Calculated properties

Q: What does PBEsol + Landauer transport give for Ru at the Σ5 (001) twist grain boundary in bcc Mo (substituting for Mo, 1.01 solute atoms per nm²) (remark: the same calculation in r2SCAN missed its lab check on pure metals' clean boundaries; may not be converged)?
A: The ΔRA relative to the clean boundary is 0.030 fΩ m², the ASR (area-specific resistance) is 1.10 fΩ m², the mean electron reflection probability is 58.3 % and the ballistic Landauer conductance per unit area is 0.5306 ×10¹⁵ S/m².

Task: estimate the PBEsol on HSE06 geometries result for the Tc_{Al} defect in wurtzite AlN (charge -2, spin 2, about Cs symmetry, nucleus: Al with 4 N at 1.81 to 1.90 Å, 3.24 Å from the atom with the most spin).
Answer: ²⁷Al quadrupolar coupling constant -4.89 MHz and spin-up minus spin-down electron count in the atom's Voronoi cell 0.018 electrons

Q: What does DLPNO-CCSD(T)/CBS//B3LYP-D4 plus ωB97M-V/SMD solvation give for the aqueous Si-Si bond oxidation reaction SiH2(SiH3)-SiH3 + H2O2 (cluster model of silicon) (single-step oxidation, etchant concentration 1 mol L⁻¹, no added explicit H2O) (remark: this method missed its lab check; another saddle is lower in this method)?
A: The activation free energy at 25 °C (largest rise from the reactants or any earlier minimum) is 168.1 kJ/mol and the common logarithm of the transition-state theory (TST) rate per bond per second in 1 molar etchant at 25 °C is -16.7.

Q: What does r2SCAN give for an O atom (bonded to 1 In, 1 Ga and 2 Zn; 3.53 Å from the defect) at interstitial H (charge -1; as H on metal; nearest metals Zn at 1.7 Å, In at 1.8 Å, Zn at 2.8 Å, Ga at 3.1 Å and In at 3.2 Å) in amorphous oxide with a metal composition of In:Ga:Zn = 3:1:1 (remark: not checked against measurements; a learned potential made the glass; usually not the lowest form at this charge; without the cell's charged background, about 0.2 eV higher per unit of positive charge; with the core hole its sign may differ)?
A: The O 1s BE shift (initial state only) vs. mean O BE of the defect-free film is 0.08 eV and the O 1s BE shift (initial state only, same atom, defective minus pristine) is 0.04 eV.

Q: What does r2SCAN give for the V_{Ga}-Al_{Ga} associate in indium gallium zinc oxide (InGaZnO4) (P2/m, monoclinic) (cation-ordered cell, M = 1 μB at charge -2, M = 0 μB at charge -3, metastable structure in charge state -3) (remark: this method missed its lab check)?
A: The (-2/-3) thermodynamic transition level above the valence band edge is 1.00 eV and the (-2/-3) thermodynamic transition level below the conduction band edge is 0.79 eV.

Q: What does r2SCAN on HSE06 geometries give for the Ge_{Zr}-C_{O} associate in monoclinic ZrO2 (charge -1, spin 1/2, on the O site with 4 Zr at a mean 2.21 Å, about C1 symmetry, nucleus: O with 3 Zr at 2.08 to 2.15 Å, 2.61 Å from the atom with the most spin) (remark: this charge is never the stable one; in a test radical the isotropic part was over 25% off the all-electron value)?
A: The ¹⁷O isotropic hyperfine coupling constant is -27.0 MHz and the ¹⁷O anisotropic hfi parameter (A∥ − a)/2 is -11.6 MHz.

Q: What does rev-vdW-DF2//r2SCAN+rVV10 give for the reaction O-H* + TiCp(OMe)3 → O-Ti(C5H5)(OMe)2* + MeOH (first ligand exchange) on hydroxylated anatase TiO2(001) with 4.7 terminal OH/nm² (1.28 nm² slab cell) (remark: r2SCAN+rVV10 missed its lab check on barriers; a higher saddle may lie on the way; a lower path may exist)?
A: The activation energy from the adsorbed state is 0.27 eV, the saddle-point energy relative to the separated reactants is -0.57 eV, the reverse barrier height with respect to the products in their adsorbed state is 0.23 eV and the overall reaction barrier, maximum energy rise from any state to a subsequent state, including product desorption is 0.36 eV.

Task: estimate the HSE06 result for a host oxygen atom close to the Si4O5N2/Si(001) interface (0.6 Å into the Si from interface 2, total charge +1, reaction: H in a bond of the channel → H on the interface's O) (remark: one path at one site in one model; an end point may not be fully relaxed; more than one step, with one saddle converged; the path dips below its end; not checked against measurements).
Answer: E_a,rev 1.55 eV

Q: What does optB88-vdW//rev-vdW-DF2 give for IrF6* on Si-terminated IrSi(011) (b < a < c) at a preadsorbed H coverage of 10.2 nm⁻² (simulation cell of 1.57 nm² in the surface plane) (remark: the same calculation in rev-vdW-DF2 missed its lab check on clean surfaces)?
A: The E_ad (negative = bound) is -4.06 eV.

Task: estimate the HSE06 on r2SCAN geometries result for an O atom (bonded to 2 In and 2 Ga; 3.88 Å from the defect) at interstitial H (charge +1; as a hydroxyl; nearest metals Ga at 2.3 Å, Ga at 2.6 Å, Ga at 2.8 Å, Ga at 2.8 Å and Ga at 2.8 Å) in amorphous In-Ga oxide (In:Ga = 1:5) (remark: such values missed their lab check; a learned potential made the glass).
Answer: nuclear quadrupole coupling constant C_Q of ¹⁷O 2.70 MHz

Q: What does PW6B95-D3(BJ)//ωB97X-D3(BJ) give for the pre-reaction complex of the gas-phase protolysis Ta(CH3)2(NH2)Cl2 + NH3 → Ta(CH3)(NH2)2Cl2 + CH4 (spin singlet) (remark: not checked against measurements)?
A: The relative enthalpy ΔH at 298 K (isolated reactants taken as zero) is -61.5 kJ/mol.

Q: What does r2SCAN+rVV10 give for the etch reaction SnF4(s) + PEt3(g) → SnF4(PEt3)(g) of bulk SnF4 (I4/mmm)?
A: The ΔE_rxn per atom removed (overall reaction) is 0.41 eV.

Task: estimate the r2SCAN+rVV10 on r2SCAN geometries result for one impact of a neutral 35 eV Ar atom on bare (100) face of Si0.5Ge0.5 reconstructed into a p(2×2) pattern of tilted dimers (incident along the normal, aimed at a point 0.1 Å from the highest Si atom, on a line that passes 0.10 Å from Si 0.9 Å below the top and 1.97 Å from Ge 3.1 Å below the top, slab at 0 K, at the moment of the greatest force on the projectile) (remark: not checked against measurements; one trajectory, not a mean).
Answer: E_pot − E_pot(slab at rest, projectile at ∞) 16.68 eV

Q: What does PBEsol give for SrZrO3 (perovskite, 8 f.u.) with Zn-for-Zr substitution (×1) and O vacancy (×1) (stress-free P1 cell, most stable ordering found, pseudocubic frame with a ≤ b ≤ c, single-domain state at 0 K, strain held fixed) (remark: not checked against measurements; the cell is polar, so this may be a frozen ferroelectric's response)?
A: The dielectric constant along a between fields of ±1 MV/cm is 34.8, the induced polarization along the a axis at 1 MV/cm for the stiffer field polarity is 2.99 μC/cm², the energy storage density at 1 MV/cm along the a axis, in the stiffer sense is 1.49 J/cm³, the P_ind at 1 MV/cm along the more polarizable of +a and −a is 3.00 μC/cm² and the a-axis stored energy density U at 1 MV/cm for the softer polarity is 1.49 J/cm³.

Task: estimate the HSE06 result for the Ru_{i} defect in bixbyite La2O3 (remark: a lower state may be missing; less sure for a partly filled d or f shell; r2SCAN misplaces the host's 4f levels; the host's gap may be too narrow; this method missed its lab check).
Answer: (+4/+3) thermodynamic transition level above the valence band edge 1.12 eV, (+4/+3) thermodynamic transition level below the conduction band edge 3.82 eV, (+3/+2) thermodynamic transition level above the valence band edge 1.81 eV, (+3/+2) thermodynamic transition level below the conduction band edge 3.13 eV, (+2/+1) thermodynamic transition level above the valence band edge 3.31 eV and (+2/+1) thermodynamic transition level below the conduction band edge 1.64 eV

Q: What does PBE0-D3(BJ) on r2SCAN+rVV10 geometries give for the reaction Si-O + HCl → Si-Cl + H-O of one molecule with one Si-O bond in Si30B8O72 glass (a borosilicate with cation ratio B:Si = 4:15) (cleavage of one 1.62 Å bond chosen for a low-lying transition state, between an attacked Si bonded to 4 O and a leaving O bonded to 1 B and 1 Si with a bond angle of 136°) (remark: barely checked against measurements; the glass is a bond-switching model; probably about 0.2 eV too low, to judge by coupled cluster on molecules)?
A: The reaction barrier measured from the free molecule and the empty glass is 0.78 eV and the E_a (from the molecule's lowest state next to the bond) is 1.07 eV.

Task: estimate the G0W0@ωB97X-D3(BJ)//ωB97X-D3(BJ) result for gaseous Sn(vinyl)2 (name: divinyltin).
Answer: ionisation energy of occupied level 1, counted from the highest, degenerate levels grouped 8.3 eV

Task: estimate the rev-vdW-DF2 result for the band of the torsion of CH3 bonded to three Ru (one mode per cell) at the reacting site after the step NMe2* → NMe* + CH3* (earlier: NMe2 is adsorbed alone) on bare (0001)-oriented Ru (lateral cell size 1.0 nm²) (remark: such values missed their lab check in r2SCAN+rVV10; the product may have lower forms).
Answer: harmonic vibrational frequency 474 1/cm

Q: What does r2SCAN molecular dynamics give for the Sb PKA in aluminum antimonide (AlSb) (F-43m, cubic) (single 14.3 eV recoil along [0.32 -0.48 1] in a 144-atom cell at 0 K, 4-fold Al coordination, launched 26° from the vector to a bonded neighbour, initial line of flight passing 1.2 Å from the Al atom 2.4 Å ahead)?
A: The distance between the recoiling atom and its original site 76.36 fs into the recoil is 2.41 Å, the distance between the recoiling atom and its original site 117.1 fs into the recoil is 3.08 Å, the distance between the recoiling atom and its original site 170.67 fs into the recoil is 3.54 Å, the distance between the recoiling atom and its original site 258.32 fs into the recoil is 3.42 Å, the distance between the recoiling atom and its original site 384.94 fs into the recoil is 2.48 Å and the distance between the recoiling atom and its original site 576.07 fs into the recoil is 0.14 Å.

Q: What does PBEsol give for randomly placed Re atoms on W sites in W (Im-3m) (6.0 per 100 lattice sites)?
A: The r.m.s. atomic displacement √⟨u²⟩ relative to the lattice sites is 0.01 Å and the peak principal strain w.r.t. the perfect crystal of equal volume, any cell, error up to 2 percentage points is 0.2 %.

Q: What does r2SCAN with HSE06 band edges give for Au on Mg's site in rutile MgF2 (P42/mnm) (remark: such peaks were too low in GaN; this method missed its lab check on levels)?
A: The free-to-bound emission peak (radiative hole capture, initial q = -1) is 3.77 eV.

Task: estimate the HSE06 result for interstitial Mo in rhombohedral LaAlO3 (R-3c) (remark: a lower state may be missing; less sure for a partly filled d or f shell; r2SCAN misplaces the host's 4f levels; a charge may not be stable; the host's gap may be too narrow; this method missed its lab check).
Answer: (-1/-2) thermodynamic transition level above the valence band edge 5.41 eV and (-1/-2) thermodynamic transition level below the conduction band edge 0.07 eV

Q: What does r2SCAN give for an interstitial O2 molecule in a-GaZnO with Ga:Zn = 5:1 (at a void-edge site hosting molecular O2 (S = 1) at q = 0, neither O coordinated to a metal, E_F = E_C, O2 gas reference) (remark: a learned potential made the glass; not checked against measurements, and a related check on crystals missed; without dispersion; one site in one model)?
A: The defect formation energy, q = 0 is 0.91 eV, the defect formation energy, q = -1 is 0.41 eV and the defect formation energy, q = -2 is -0.51 eV.

Q: What does HSE06-D3(BJ)//r2SCAN+rVV10 give for the etch step (*Si)3Si(OH) + HF(g) + HF(g) → (*Si)2SiF(OH) + *SiH + HF(g) (HF breaking the Si-Si back bond, with a second HF as the proton's relay) on Si(111), with one OH on each top Si atom (1.15 nm² cell) (remark: not checked against measurements)?
A: The simultaneous adsorption energy of both reactant molecules (below zero when bound) is -1.52 eV, the energy of reaction for infinitely separated reactants and products is -0.40 eV, the E(separated products) − E(separated reactants) at the best site found is -0.61 eV and the reaction energy from separated reactants to adsorbed products is -0.84 eV.